Calculated properties

- Ga1 In1 O4 Zn1 (P2/m, monoclinic), V_Zn–N_O pair, Ga and Zn ordered in rows, charge -2, spin 1/2, on the O site with 2 Ga and 2 Zn at a mean 2.03 Å, about Cs symmetry, nucleus: Ga with 4 O at 1.89 to 2.05 Å and 1 N at 1.90 Å, 1.9 Å from the atom with the most spin, mean of 2 alike: HSE ⁶⁹Ga quadrupolar coupling constant CQ -20.7 MHz, asymmetry parameter η 0.13, spin density integrated over the atom's Voronoi cell -0.006 electrons, atomic s spin population ρs (PAW sphere) -0.008 electrons, p-orbital spin population in the atom's PAW sphere -0.009 electrons, d contribution to the site's PAW-sphere spin magnetisation 0.005 electrons
- h-BN-like ZnO constrained to flat layers with 25% cation-site Mg forming continuous columns along [0001], no applied stress or strain, modeled with a Zn36Mg12O48 cell: r²SCAN+rVV10 effective coordination number of Zn 4.7, average bond length lav of Zn 2.037 angstrom, effective coordination number of Mg 4.7, average bond length lav of Mg 2.030 angstrom, effective coordination number of O 4.7, average bond length lav of O 2.035 angstrom
- silanol-terminated SiO2(101) in the α-cristobalite structure, αOH = 4.9 OH/nm² (single silanols only), reaction O-SiMe3* + SiCl4 → O-SiCl3* + SiMe3Cl (inhibitor's displacement; following O-H* + SiMe3(NMe2) → O-SiMe3* + HNMe2; the grafted Si is bonded to one O of the surface), periodic surface cell, 1.63 nm²: r²SCAN+rVV10 interatomic distance of the newly created Si-O bond in the reaction product 1.60 angstrom
- Ga-site-doped GaN (P63mc, [Be]/([Be]+[Ga]) = 6.25%, N_Be = 2.7×10²¹ cm⁻³), regularly spaced neutral dopants, constrained to the pristine r2SCAN cell, no SO coupling: TASK on r²SCAN geometries (remark: not checked against measurements; the Fermi level is uncertain) EV − EF 0.240 eV, E_CBM − EF 3.258 eV